Crystal & Space group & Method & Result \\
\hline
AgGa9Al2 & C2/m & DFT-r2SCAN & mean net atomic charge of Ag from Bader analysis -0.55 e; mean net atomic charge of Ga from Bader analysis -0.11 e; mean net atomic charge of Al from Bader analysis 0.78 e \\
MgPd2Zn & #123 & DFT-r2SCAN & mean net atomic charge of Mg from Bader analysis 1.60 e; mean net atomic charge of Pd from Bader analysis -0.93 e; mean net atomic charge of Zn from Bader analysis 0.26 e \\
Y2Pt6Si & C2/m & DFT-r2SCAN & mean net atomic charge of Y from Bader analysis 1.86 e; mean net atomic charge of Pt from Bader analysis -0.89 e; mean net atomic charge of Si from Bader analysis 1.59 e \\
TmHO & #216 & DFT-r2SCAN & mean net atomic charge of Tm from Bader analysis 2.12 e; mean net atomic charge of O from Bader analysis -1.43 e; mean net atomic charge of H from Bader analysis -0.69 e \\
Zr6MnFe & #38 & DFT-r2SCAN & mean net atomic charge of Zr from Bader analysis 0.56 e; mean net atomic charge of Mn from Bader analysis -1.49 e; mean net atomic charge of Fe from Bader analysis -1.89 e \\
Sc2CuAu & #123 & DFT-r2SCAN & mean net atomic charge of Sc from Bader analysis 1.58 e; mean net atomic charge of Cu from Bader analysis -1.24 e; mean net atomic charge of Au from Bader analysis -1.93 e \\
Fe3P & #82 & DFT-r2SCAN & mean net atomic charge of Fe from Bader analysis 0.32 e; mean net atomic charge of P from Bader analysis -0.97 e \\
CaPd3Al & #8 & DFT-r2SCAN & mean net atomic charge of Ca from Bader analysis 1.39 e; mean net atomic charge of Pd from Bader analysis -1.05 e; mean net atomic charge of Al from Bader analysis 1.76 e \\
Ca3LaPd2 & #26 & DFT-r2SCAN & mean net atomic charge of Ca from Bader analysis 1.22 e; mean net atomic charge of La from Bader analysis 1.13 e; mean net atomic charge of Pd from Bader analysis -2.39 e \\
Pt3Sn2Sb & #63 & DFT-r2SCAN & mean net atomic charge of Pt from Bader analysis -0.85 e; mean net atomic charge of Sn from Bader analysis 0.92 e; mean net atomic charge of Sb from Bader analysis 0.70 e \\
Na3Tl3PuI8 & #166 & r2SCAN+U & mean net atomic charge of Na from Bader analysis 0.87 e; mean net atomic charge of Tl from Bader analysis 0.61 e; mean net atomic charge of Pu from Bader analysis 1.43 e; mean net atomic charge of I from Bader analysis -0.74 e \\
NpHTeI & #160 & r2SCAN+rVV10 & mean net atomic charge of Np from Bader analysis 1.72 e; mean net atomic charge of H from Bader analysis -0.57 e; mean net atomic charge of Te from Bader analysis -0.63 e; mean net atomic charge of I from Bader analysis -0.52 e \\